Task: estimate the HSE result for monoclinic Cu2CdGeTe2Se2(11-1) surface in C2 (CdTeSe-terminated, with Ge beneath, from the bulk band edges).
Answer: EA 4.82 eV

Q: What does HSE give for monoclinic Li4P2O8·4H2O(001) surface in P21/c (terminated by H (out of OH), with O (out of OH), O, H, H, H, O, PO, LiO, O, 2 Li, O, LiO, PO, O, H, H, H, O, OH, OH and O beneath, from the bulk band edges)?
A: The EA is 1.21 eV.

Task: estimate the r2SCAN+rVV10 result for tetragonal In2TeSe4(101) surface in I4/m (Se-terminated, with In beneath, from the bulk band edges).
Answer: EA 4.30 eV

Task: estimate the r²SCAN result for the (111) surface of Ru2TiSi in Fm-3m (ending in half a plane of Ti over Ru, from the bulk band edges).
Answer: EA 2.89 eV